Simulation summary

## beta-Al2TiO5
derived from the Bethe-Salpeter equation (on r²SCAN's bands, from G0W0's gap), with any spin-orbit correction results
excitation energy of the lowest optically active exciton, including any spin-orbit correction: 4.67 eV

## MgZrO3 (R-3, No. 148), gap: G0W0
derived from HSE06, and from the Bethe-Salpeter equation (on r²SCAN's bands, from G0W0's gap), with any spin-orbit correction results
excitation energy of the lowest optically active exciton, including any spin-orbit correction: 5.95 eV